crystal & system & method & cell length a [angstrom] & calculated density [g/cm³] & mean NN distance [angstrom] & d$_{min}$(C–first shell) [angstrom] & maximum first-shell bond length around carbon [angstrom] & lattice strain perpendicular to the (111) planes [%] & observed \\
\hline
cubic diamond (C) & +1.5% (111) biaxial strain & PBE & 3.608 & 3.399 & 1.546 & 1.546 & 1.567 & -0.149 & unstrained C (diamond, Fd-3m): a = 3.567 Å (298 K, natural specimen, X-ray diffraction), density 3.51 g/cm³ (type IIa) \\